Within r²SCAN, fluorine at the (10-11)[1-210] symmetric tilt grain boundary in hcp ruthenium (one solute atom per 0.66 nm²) (remark: this method missed its lab check) is found to have a segregation energy from a substitutional site in bulk Ru (negative if bound) (most stable site) of -0.73 eV.